Compound & Space group & System & experiment & Theory & Remark & Result \\
\hline
K3Ta2NbO9 & P4/mmm & Cl_O (site 2 of 4), 1 in every 36 substituted & - & revPBE & - & substitution energy E_sub 2.93 eV \\
SnSiO4(110) & C2221 & 15.8 Å thick & - & PBEsol & - & calculated VBM–CBM gap 2.45 eV \\
Mo2ZrTi2N5 & C2/m & - & - & PET-OMAD-S (machine-learned potential) & - & E_f -1.31 eV per atom \\
SrCuSb & P63/mmc & - & - & PBEsol & - & density of electronic states g(E) within roughly 0.4 eV on either side of the Fermi level 0.256 states/eV per atom \\
α-quartz GeO2(0001) & - & 11.4 Å thick & - & r2SCAN & - & EA 4.71 eV \\
In2GaAl2As5 & Cm & - & - & PBE+D3(BJ) & - & calculated width of the largest electronic gap close to EF 0.205 eV; calculated occupied-unoccupied gap 0.205 eV \\
La3FeO6 & R3 & N_O (next to 1 Fe), 16.7% N-doped & - & RPBE & - & calculated width of the largest electronic gap close to EF 0.851 eV; calculated occupied-unoccupied gap 0.851 eV \\
SiGeO4 & C2221 & - & - & PBE+D3(BJ) & - & E_f -2.10 eV per atom \\
PtCu3 & Pm-3m & (111) surface, 4.3 Å film & - & PET-OMAD-S (machine-learned potential) & - & surface energy 1.67 J m-2 \\
monoclinic InSe & - & - & InSe (layered): smallest direct gap 1.42 eV (optical) & r²SCAN+rVV10 & - & calculated Eg (direct) 1.360 eV \\
tetragonal WSi2 & I4/mmm & neutral B_i, 27-atom supercell & - & PBEsol & - & maximum host-atom displacement Δr_max 0.248 Å \\
Hf3TiO8 & C222 & neutral Hf vacancy (site 2 of 2), 36-atom cell, from the pure elements & - & WC & doubtful: it includes the strain energy of another functional's geometry & E_f 16.77 eV \\
InN & - & Pb_In, 25% Pb-doped & - & PBE & - & lattice parameter along the a axis 3.632 Å; lattice constant c 5.960 Å; mean dopant–neighbour distance over the 4 closest atoms 2.313 Å; relative change in volume per atom 5.968 % \\
NbMoIr2Si2 & Pmc21 & - & - & r2SCAN & - & density of electronic states g(E) within roughly 0.4 eV on either side of the Fermi level 0.395 states/eV per atom; spin polarisation near the Fermi level 3.88 %; largest on-site spin moment 0.691 μ_B \\
InAlO3 & R3c & (11-20) surface, 7.8 Å film & - & PBE & - & EA 4.81 eV \\
Hf2ZrCN2 & P3m1 & Ti_Hf (next to 3 C and 3 N), 1 in every 8 substituted & - & PBE & - & substitution energy E_sub 0.29 eV \\
SnSi5 & P3m1 & neutral Sn vacancy, 24-atom cell, Sn-rich & - & SCAN & doubtful: it includes the strain energy of another functional's geometry & E_f 2.73 eV \\
In8O11N & P1 & short dopant–dopant distance & - & SevenNet-0+D3(BJ) (machine-learned potential) & doubtful: the cells may differ in a second way, such as a distortion that only some of them made, so their differences needn't come from the stated change & pair interaction energy (negative = attractive) 0.538 eV \\
Sc2O3(100) & C2/m & 22.6 Å thick & - & PBEsol & - & average nearest-neighbor distance 2.029 Å; extent of the slab's atomic coordinates along the surface normal 21.14 Å; minimum nearest-neighbour distance 1.985 Å \\
BiSc2SbSe2Te4 & Pm & - & - & HSE06 & doubtful: it includes the strain energy of another functional's geometry & E_mix (ref. BiSb3Se2Te4 and BiSc3Se2Te4, both P1) 15.42 meV/atom \\
CdZnS2(11-20) & P3m1 & 5.9 Å thick & - & HSE03 & - & E_vac − E_VBM 6.63 eV \\
ferruccite (NaBF4) & Cmcm & (001) slab, 3.5 Å thick & - & r2SCAN & - & E_vac − E_VBM 9.62 eV \\
MgZnF4 & Cmmm & In_Zn, 1 in every 4 substituted & - & mBJ & - & largest on-site spin moment 0.666 μ_B \\
Al2SbAs & P-4m2 & - & - & SevenNet-0 (machine-learned potential) & - & Γ-point frequency of the computational cell's topmost phonon branch 322.4 cm-1; E_mix (ref. AlAs and AlSb, both F-43m) 17.55 meV/atom \\
TiNbGe2(010) & Cmmm & 4.7 Å thick & - & PBE & - & density of electronic states g(E) within roughly 0.2 eV on either side of the Fermi level 0.697 states/eV per atom \\
In4NPAs2 & R3m & (11-20) surface, 4.1 Å film & - & PBEsol & - & average nearest-neighbor distance 2.371 Å; extent of the slab's atomic coordinates along the surface normal 3.013 Å; minimum nearest-neighbour distance 2.067 Å \\
Ga8Te3SeS4 & - & sheet & - & r2SCAN & doubtful & E_vac − E_VBM 5.89 eV \\
B3 BeS(110) & - & 20.7 Å thick & - & HSE06@PBE & - & calculated Eg (direct) 4.265 eV \\
SnGeO4(001) & P21/c & 7.6 Å thick & - & HSE06@PBE & - & calculated VBM–CBM gap 2.59 eV \\
SnGeSi10 & Cm & - & - & GFN1-xTB (tight binding) & - & calculated width of the largest electronic gap close to EF 0.319 eV; calculated occupied-unoccupied gap 0.319 eV \\
AgP2 & P21/c & (001) surface, 7.2 Å film & - & PET-OMat-S (machine-learned potential) & - & surface energy 0.87 J m-2 \\
La2Ti2SiO9 & C2/m & - & - & r2SCAN & - & calculated width of the largest electronic gap close to EF 3.110 eV; calculated occupied-unoccupied gap 3.110 eV \\